Compound & Symmetry & System & Method & Remark & Result & expt. \\
\hline
Ca$_{2}$Mg$_{2}$SnGe & Imma & - & r2SCAN meta-GGA & - & calculated band gap 0.22 eV & - \\
Zr$_{4}$TiV$_{3}$As$_{4}$ & C2/m & - & DFT (PBEsol) & - & calculated band gap 0.00 eV & - \\
1T-Sc$_{2}$CCl$_{2}$ & - & - & r2SCAN+D3(BJ) & - & lowest optical phonon at the zone centre (negative if imaginary) 129.2 cm⁻¹ & - \\
α-oxygen & - & - & HSE06+D3(BJ) & without LO-TO splitting & top optical phonon 1694 cm-1 & - \\
Al2In2P3Sb & Pmm2 & - & PET-OMat-S (machine-learned potential) & - & longitudinal speed of sound in a polycrystal 5.065 km/s; transverse speed of sound in a polycrystal 2.834 km/s; elastic Debye temperature 318.9 K & - \\
BaHBrCl & Pm & -0.5% biaxial strain in the (001) plane & r2SCAN meta-GGA & - & lattice constant a 5.303 Å; lattice constant b 5.352 Å; lattice constant c 7.632 Å; density 3.890 g/cm³; mean distance to the nearest neighbour 2.506 Å; shortest distance from Ba to its first shell of neighbours 3.245 Å & - \\
Ra2LaBiO6 & C2/m & - & PET-MAD-S 1.6 (machine-learned potential) & - & shear modulus (Hill average) 51.87 GPa; Young's modulus (Hill average) 134.7 GPa; Poisson's ratio (Hill average) 0.299; longitudinal speed of sound in a polycrystal 4.631 km/s; transverse speed of sound in a polycrystal 2.481 km/s; elastic Debye temperature 316.8 K & - \\
SnGe$_{2}$C & R3m & - & r2SCAN meta-GGA & - & density of states within about 0.2 eV of the Fermi level 0.042 states/eV per atom & - \\
gallium orthovanadate & Cmcm & - & r2SCAN meta-GGA & - & bulk modulus 112 GPa & - \\
SrThI6 & R-3 & - & HSE06 hybrid DFT & - & calculated band gap 4.14 eV & - \\
ZrPt2SSe5 & P3m1 & - & LDA+SOC & - & calculated band gap 0.00 eV & - \\
Ca$_{3}$Cd$_{2}$As$_{4}$ & C2/m & on the lattice of Ca3Cd2P4 & r2SCAN+SOC & - & density of states within about 0.2 eV of the Fermi level 0.102 states/eV per atom & - \\
Cs$_{2}$Na$_{2}$HfTe$_{4}$ & C222 & - & evGW0@r2SCAN & - & calculated band gap 3.84 eV & - \\
Cs2CaCd2Te4 & C2/m & - & DFT (PBEsol) & - & calculated smallest direct gap 1.524 eV & - \\
LiSrP & R-3m & - & PET-OMat-S (machine-learned potential) & - & shear modulus (Hill average) 14.94 GPa; Young's modulus (Hill average) 38.99 GPa; elastic constant C11 61.58 GPa; elastic constant C12 16.56 GPa; elastic constant C13 18.78 GPa; elastic constant C33 68.31 GPa & - \\
SiGe$_{5}$ & Imm2 & - & DFT (PBEsol) & - & energy of formation 0.01 eV/atom & - \\
LaZr$_{3}$ & Cmmm & - & BEEF-vdW & - & energy of formation 0.20 eV/atom & - \\
BiAlTe$_{3}$ & P2$_{1}$/m & - & DFT (PBEsol) & - & transverse speed of sound in a polycrystal 1.522 km/s; elastic Debye temperature 161.0 K & - \\
Mg2ScSn & P4/mmm & at 4 GPa & BEEF-vdW & - & volume 20.7 Å³/atom & - \\
AgAlSe2 & P-4m2 & - & r2SCAN+D3(BJ)-ATM & - & energy of formation -0.69 eV/atom & - \\
Mn$_{2}$FeOsSi$_{8}$ & I4/mmm & - & r2SCAN meta-GGA & - & density 6.116 g/cm³; mean distance to the nearest neighbour 2.361 Å; lattice constant a 3.924 Å; lattice constant c 20.48 Å; mean distance from Fe to its 8 nearest neighbours 2.444 Å; mean distance from Os to its 8 nearest neighbours 2.444 Å & - \\
TiPtCu$_{2}$ & I4/mmm & - & PET-OMAD-S (machine-learned potential) & - & bulk modulus 173 GPa & - \\
AuGe & P63/mmc & - & r2SCAN meta-GGA & - & lowest optical phonon at the zone centre (negative if imaginary) 37.10 cm⁻¹ & - \\
SrZnPd$_{2}$Ga & I$\bar{4}$m2 & - & PET-OMAD-S (machine-learned potential) & - & bulk modulus 82 GPa & - \\
CoNiGa$_{2}$ & P4/mmm & - & SevenNet-0 (machine-learned potential) & without LO-TO splitting & top optical phonon 251 cm-1 & - \\
AgCu$_{2}$Ga & P4/mmm & - & MACE-MPA-0 (machine-learned potential) & without LO-TO splitting & top optical phonon 192 cm-1 & - \\
WTiSi$_{3}$C$_{5}$ & P3m1 & -2.4% uniaxial strain along [11-20] & SCAN+rVV10 & - & calculated band gap 0.00 eV & - \\
Sc$_{2}$S$_{2}$Se & Immm & - & DFT (PBEsol) & - & calculated smallest direct gap 1.500 eV & - \\
niobium hemicarbide & P4$_{2}$/mnm & - & PBEsol+DMFT & - & calculated band gap 0.00 eV & NbC0.5 (alloy, orthorhombic): band gap 0 eV (a metal, no gap) \\
wurtzite BAs & P63mc & +1% biaxial strain in the (10-10) plane & GFN1-xTB (tight binding) & - & energy relative to the unstrained cell 3.139 meV/atom; mean in-plane stress, positive in tension 3.781 GPa & - \\
ε-tricobalt nitride & - & - & PET-OMat-S (machine-learned potential) & - & volume 9.6 Å³/atom & - \\
CsLi$_{2}$F$_{3}$ & I4/mmm & - & r2SCAN meta-GGA & - & energy of formation -3.01 eV/atom & - \\